crystal, symmetry, theory, remark, ΔHf [eV/atom]
MnInSi, No. 62, r²SCAN, -, 0.40
LaLuN2, No. 123, GGA-PBEsol, -, -1.52
Mg2PdCu3, No. 166, RPA@r²SCAN, -, -0.29
ZrPtSn2S8, No. 12, LDA, doubtful: it includes the strain energy of another functional's geometry, -0.74
Ga3Al4P6As, R3m, optB88-vdW, doubtful: it includes the strain energy of another functional's geometry, -0.58
H4FeNBr3, No. 173, GGA-PBEsol, -, -0.62
chalcopyrite BeGeN2, -, MACE-MPA-0 (machine-learned potential), -, -0.68
ScRhAuSn, No. 119, WC, doubtful: it includes the strain energy of another functional's geometry, -0.66